Calculated properties

Formula, System, Functional, Remark, Nearest-neighbor Cd-O distance (charge state -2) [Å], Cd dopant offset from the lattice site at q = -2 [Å]
m-zirconium(IV) oxide, Cd at the Zr position, DD-RSH-CAM, this charge state isn't settled, 2.18, 0.07